rhombohedral Ga4SSeTe4 [R3m]
functional: rev-vdW-DF2
DOS within ~0.2 eV of E_F: 0.385 states/eV per atom

tetragonal FeIrPt6 [I4/mmm], +2% biaxial strain in (001), no Poisson relaxation
functional: DFT (r2SCAN)
DOS within ~0.2 eV of E_F: 0.773 states/eV per atom
spin polarization around the Fermi energy: 10.26 %
maximum atom-resolved spin moment: 3.545 μ_B
E_strained − E_unstrained: 21.15 meV atom⁻¹
mean in-plane normal stress in the tension-positive convention: 10.71 GPa

cubic Ni2SiGe [Fm-3m], P = 8 GPa
functional: SCAN
DOS within ~0.2 eV of E_F: 0.306 states/eV per atom
average Fermi velocity: 6.914 10⁵ m/s

orthorhombic NbPd2 [Immm], P = 9 GPa
functional: HSE12s
DOS within ~0.2 eV of E_F: 0.468 states/eV per atom
average Fermi velocity: 6.956 10⁵ m/s

ZrSeTe [P3m1]
functional: hybrid DFT (HSE06)
DOS within ~0.2 eV of E_F: 0.147 states/eV per atom

orthorhombic Al4N3P [Amm2]
functional: LDA (VWN)
DOS within ~0.2 eV of E_F: 0.055 states/eV per atom

tetragonal SrMg2Ag4 [I4/mmm], +3% strain applied along the [110] axis
functional: vdW-DF3-opt2
remark: doubtful
DOS within ~0.2 eV of E_F: 0.343 states/eV per atom

hexagonal ScAuSn [P-6m2]
functional: WC
DOS within ~0.2 eV of E_F: 0.518 states/eV per atom
average Fermi velocity: 4.948 10⁵ m/s

cubic HfAgZn2 [Fm-3m]
functional: hybrid DFT (HSE06)
DOS within ~0.2 eV of E_F: 0.373 states/eV per atom
average Fermi velocity: 6.591 10⁵ m/s

monoclinic LaLuCu2O5 [Cm]
functional: hybrid DFT (HSE06)
DOS within ~0.2 eV of E_F: 0.174 states/eV per atom

orthorhombic PdSn
functional: SOGGA
DOS within ~0.2 eV of E_F: 0.248 states/eV per atom

HfTi3Ge4 [Pmmm]
functional: SCAN
DOS within ~0.2 eV of E_F: 0.446 states/eV per atom

tetragonal PbHgSe2 [P4/mmm]
functional: DFT-PBEsol
DOS within ~0.2 eV of E_F: 0.329 states/eV per atom

monoclinic Ta3Zr2Fe2 [C2/m], (001) biaxial strain, ε = -1.2%
functional: hybrid DFT (HSE06)
DOS within ~0.2 eV of E_F: 0.534 states/eV per atom
E_strained − E_unstrained: 4.050 meV atom⁻¹
mean in-plane normal stress in the tension-positive convention: -3.277 GPa

HfZr4C4P [I4/mmm]
functional: DFT (r2SCAN)
DOS within ~0.2 eV of E_F: 0.181 states/eV per atom

tetragonal Sc4ZrN5 [I4/m]
functional: DFT-PBEsol
DOS within ~0.2 eV of E_F: 0.142 states/eV per atom
Voigt–Reuss–Hill shear modulus: 174.3 GPa
aggregate Young's modulus Y (VRH): 416.1 GPa
stiffness matrix element C11: 459.2 GPa
stiffness matrix element C12: 109.9 GPa
stiffness matrix element C13: 106.2 GPa

tetragonal RuRhCo2Al4 [I4/mmm], (001) biaxial strain, ε = -1.5%
functional: optB88-vdW
DOS within ~0.2 eV of E_F: 0.274 states/eV per atom

Cr3Cu [Cmmm]
functional: DFT-PBEsol
DOS within ~0.2 eV of E_F: 0.824 states/eV per atom
average Fermi velocity: 3.710 10⁵ m/s
Voigt–Reuss–Hill shear modulus: 86.38 GPa
aggregate Young's modulus Y (VRH): 231.8 GPa
ν (Hill average): 0.342
v_L (polycrystal): 6.650 km/s

tetragonal Hf4Ru3Zn [P4/mmm], P = 4 GPa
functional: hybrid DFT (HSE06)
DOS within ~0.2 eV of E_F: 0.148 states/eV per atom

Zr2Ta2C3 [C2/m], at 3 GPa
functional: vdW-DF-cx
DOS within ~0.2 eV of E_F: 0.289 states/eV per atom

tetragonal Mo2B, +3% biaxial strain in (100), no Poisson relaxation
functional: DFT-PBEsol
DOS within ~0.2 eV of E_F: 0.718 states/eV per atom
E_strained − E_unstrained: 44.42 meV atom⁻¹
mean in-plane normal stress in the tension-positive convention: 18.61 GPa

trigonal AuIn2SnBi [P3m1], (0001) biaxial strain, ε = -1.5%
functional: BLYP
DOS within ~0.2 eV of E_F: 0.520 states/eV per atom
E_strained − E_unstrained: 0.945 meV atom⁻¹
mean in-plane normal stress in the tension-positive convention: -0.392 GPa

hexagonal Hf4C2AsSe [P-6m2], -2.25% biaxial strain in (0001), no Poisson relaxation
functional: DFT (LDA)
DOS within ~0.2 eV of E_F: 0.303 states/eV per atom

C2CuN2Se2 [C2/m], at 0.5 GPa
functional: MS-PBEl
DOS within ~0.2 eV of E_F: 0.217 states/eV per atom
spin polarization around the Fermi energy: -18.34 %
maximum atom-resolved spin moment: 0.259 μ_B

tetragonal YSi2, (110) biaxial strain, ε = +0.5%
functional: r2SCAN+rVV10
DOS within ~0.2 eV of E_F: 0.402 states/eV per atom

CoPt3Ti3Al [C222]
functional: DFT (r2SCAN)
DOS within ~0.2 eV of E_F: 0.652 states/eV per atom

trigonal BaSi2, +1.6% strain applied along the [11-20] axis
functional: rSCAN
DOS within ~0.2 eV of E_F: 0.290 states/eV per atom
average Fermi velocity: 5.797 10⁵ m/s

monoclinic Co3Pt3Cu [Cm], [001]–[010] shear strain: +4.5%
functional: DFT-PBEsol
DOS within ~0.2 eV of E_F: 0.990 states/eV per atom
spin polarization around the Fermi energy: -60.37 %
maximum atom-resolved spin moment: 1.862 μ_B
E_strained − E_unstrained: 10.52 meV atom⁻¹
shear stress τ: 5.822 GPa

monoclinic Pd4AuIn [C2/m]
functional: TM
DOS within ~0.2 eV of E_F: 0.473 states/eV per atom

rhombohedral ReB3 [R-3m], (0001) biaxial strain, ε = -1.5%
functional: DFT-PBEsol
DOS within ~0.2 eV of E_F: 0.304 states/eV per atom
E_strained − E_unstrained: 6.894 meV atom⁻¹
mean in-plane normal stress in the tension-positive convention: -8.297 GPa

tetragonal NbCo3Ni2 [P4/mmm]
functional: WC
DOS within ~0.2 eV of E_F: 1.497 states/eV per atom
spin polarization around the Fermi energy: -63.15 %
maximum atom-resolved spin moment: 1.702 μ_B
magnetocrystalline anisotropy K per atom (K > 0 for an easy axis): 0.023 meV atom⁻¹
MAE density (easy axis if positive): 0.315 MJ/m³
μ_orb of the most magnetic element: 0.092 μ_B

tetragonal Ru2CoPt4Al [P4/mmm]
functional: HISS
remark: not the ground state
DOS within ~0.2 eV of E_F: 0.407 states/eV per atom
spin polarization around the Fermi energy: 23.32 %
maximum atom-resolved spin moment: 2.571 μ_B